crystal  case  theory  remark  N 1s core ionization energy (relative to the vacuum level of the surface with no adsorbate, calibrated using one experimental peak) [eV]  N 1s chemical shift referenced to the substrate's own N 1s line [eV]
(0001) face of beta-Si$_3$N$_4$ bearing 6.0 NH$_2$ and 6.0 NH species per square nanometre  surface N atom (bonded to H and Si, and to Si of the adsorbate; donating an H bond to N; level with the adsorbate-free surface's top heavy atom) beside the adsorbed product of the step N-H* + SiHCl3 → N-SiHCl2* + HCl, adsorption density 0.67 nm⁻²  PBEsol ΔSCF on r²SCAN+rVV10 geometries  its lab check passed, but had no case like this; the product may have lower forms  401.74  1.19